formula & system & functional & remark & E$_{a}$ from the adsorbed reactant [eV] \\
\hline
reaction chd* → cyclo[CH2CHCHCHCHCH]* + H* on Ru(0001) precovered with 1.9 (EtCp) per nm² & 1.59 nm² cell, chd: 1,3-cyclohexadiene & rev-vdW-DF2 & this method missed its lab check on clean surfaces' barriers & 0.24 \\
MoO(acac)* dissociation to Mo(acac)* + O* on the (321) surface of molybdenum & acac: acetylacetonate & rev-vdW-DF2 & this method missed its lab check; the barrier may be far too high, as the path may not begin at the reactant's lowest pose & 1.22 \\